Calculated properties

| compound | case | theory | remark | total electron-impact ionization cross section Q_ion(8 eV) [Å²] | total electron-impact ionization cross section Q_ion(10 eV) [Å²] | total electron-impact ionization cross section Q_ion(12 eV) [Å²] | total electron-impact ionization cross section Q_ion(15 eV) [Å²] | total electron-impact ionization cross section Q_ion(20 eV) [Å²] | total electron-impact ionization cross section Q_ion(30 eV) [Å²] |
|---|---|---|---|---|---|---|---|---|---|
| gaseous Rh(dmae) | name: (2-dimethylaminoethoxo)rhodium | binary-encounter-Bethe (BEB) theory on G0W0 levels//ωB97X-D3(BJ) | not checked against measurements; a ground state's spin is unsure; spin-contaminated | 0.729 | 2.23 | 3.95 | 6.72 | 11.8 | 18.8 |